## Ru (P6₃/mmc, no. 194), self-supporting film (orientation (0001), thickness 1.71 nm), 8 atomic layers, with 7.9 H atoms/nm² adsorbed in an ordered layer on the top face, 300 K, current along [11-20], by projection on atomic spheres
r2SCAN results
fraction of the ballistic conductance carried by layer 6 from the top: 11.1 %
fraction of the ballistic conductance carried by layer 7 from the top: 11.6 %
fraction of the ballistic conductance carried by layer 8 from the top: 16.5 %

## threefold-coordinated Si atom bonded to two Si and one O, close to the Al₂O₃/Si(001) interface, 0.6 Å into the Si from interface 2, the lower (001) face of Si against Al2O3, total charge 0, reaction: Si• + H2 → Si-H + H
HISS results
remark: one path at one site in one model; the released atom ends up bonded, not free; the same calculation in HSE06 missed its lab check
energy of the initial state with respect to the neutral dangling bond plus free H₂: 0.09 eV
apparent reaction barrier measured from the isolated neutral dangling bond and gaseous H₂: 1.05 eV
energy of the separated products relative to the separated reactants: 0.95 eV

## the gas-phase ion-pair formation e⁻ + GeMe(NH2) → Ge(NH2)⁺ + CH3⁻ + e⁻
CCSD(T)//ωB97X-D3(BJ) results
remark: not checked against measurements
thermodynamic threshold (T = 0 K): 9.54 eV

## gas-phase dissociative electron attachment e⁻ + BMe2(AsH3) → BMe2⁻ + AsH3
PBE0-D3(BJ)//ωB97X-D3(BJ) results
remark: not checked against measurements; the neutral has a lower form
thermodynamic threshold (T = 0 K): 0.73 eV